First-principles data

compound  space group  method  result
PdInGa  Pnma  DFT-r2SCAN  plasma frequency 5.49 eV; root-mean-square Fermi velocity 7.95 ×10⁵ m/s; ρ_0λ product 13.9 ×10⁻¹⁶ Ω m²; lowest plasma frequency ω_p 4.41 eV; largest intraband plasma frequency 6.18 eV; ρλ product along the best axis 11.4 ×10⁻¹⁶ Ω m²
La2NiIr3Al4  P-4m2  DFT-r2SCAN  plasma frequency 3.94 eV; root-mean-square Fermi velocity 4.43 ×10⁵ m/s; ρ_0λ product 14.5 ×10⁻¹⁶ Ω m²; lowest plasma frequency ω_p 3.18 eV; largest intraband plasma frequency 4.26 eV; ρλ product along the best axis 12.1 ×10⁻¹⁶ Ω m²
tetragonal AlSc2YN  No. 123  DFT-r2SCAN  plasma frequency 3.05 eV; root-mean-square Fermi velocity 3.76 ×10⁵ m/s; ρ_0λ product 20.2 ×10⁻¹⁶ Ω m²; lowest plasma frequency ω_p 2.95 eV; largest intraband plasma frequency 3.10 eV; ρλ product along the best axis 19.4 ×10⁻¹⁶ Ω m²
cubic GaZnYCa  No. 216  DFT-r2SCAN  plasma frequency 4.18 eV; root-mean-square Fermi velocity 6.34 ×10⁵ m/s; ρ_0λ product 19.2 ×10⁻¹⁶ Ω m²